DFT results

orthorhombic La2CP3 [Imm2]; PET-OMAD-S (machine-learned potential); lowest optical phonon at the zone centre (negative if imaginary) -209.8 cm⁻¹
monoclinic Sn5GeSi4C2 [Cm], +2% biaxial strain in the (001) plane; r²SCAN; lowest optical phonon at the zone centre (negative if imaginary) 64.81 cm⁻¹
hexagonal niobium indium aluminum carbide (Nb4InAlC2) [P-6m2]; MACE-MPA-0 (machine-learned potential); lowest optical phonon at the zone centre (negative if imaginary) 65.78 cm⁻¹
orthorhombic Cu2ZnSiSe2Te2 [Fmm2], +2% uniaxial strain along [001]; r²SCAN; lowest optical phonon at the zone centre (negative if imaginary) 58.54 cm⁻¹
TiPtSi [F-43m], at 6 GPa; GGA-PBEsol; lowest optical phonon at the zone centre (negative if imaginary) 274.3 cm⁻¹; mean lattice thermal conductivity at 300 K 39.81 W/(m K); mean lattice thermal conductivity at 300 K with a single isotope of each element 41.83 W/(m K)
orthorhombic scandium germanide (ScGe2) [Cmcm], +2% biaxial strain in the (001) plane; PET-OMat-S (machine-learned potential); lowest optical phonon at the zone centre (negative if imaginary) 77.35 cm⁻¹
triclinic LiAgSc2Se3Te [P1]; r²SCAN; lowest optical phonon at the zone centre (negative if imaginary) 38.74 cm⁻¹; mean electronic relative permittivity 5.833; long-wavelength refractive index (mean over directions) 2.415
tetragonal Mn3AsTe4 [I-42m]; r²SCAN (remark: not the ground state); lowest optical phonon at the zone centre (negative if imaginary) -250.5 cm⁻¹
tetragonal AgTi4 intermetallic [I4/mmm], +1.5% shear strain between [100] and [001]; EAM (force field); lowest optical phonon at the zone centre (negative if imaginary) 82.24 cm⁻¹
orthorhombic Sb2Te2Se [Immm]; GGA-PBEsol; lowest optical phonon at the zone centre (negative if imaginary) 20.38 cm⁻¹
trigonal BaSbAsO6 [P312]; LDA; lowest optical phonon at the zone centre (negative if imaginary) 98.92 cm⁻¹; mean electronic relative permittivity 3.571; long-wavelength refractive index (mean over directions) 1.890; birefringence (extraordinary less ordinary index) -0.138
hexagonal titanium oxide (TiO) [P-62m]; r²SCAN; lowest optical phonon at the zone centre (negative if imaginary) 254.6 cm⁻¹